First-principles data

ZB GaAs, Ga-site Zr, charge 0, spin 1/2, about D2 symmetry, nucleus: Ga with 4 As at 2.45 Å, 8.03 Å from the atom with the most spin, mean of 4 alike by HSE (remark: the isotropic part lacks core polarization) → A_iso(⁶⁹Ga) 4.64 MHz, ⁶⁹Ga anisotropic hyperfine parameter b (A∥ = a + 2b) 0.18 MHz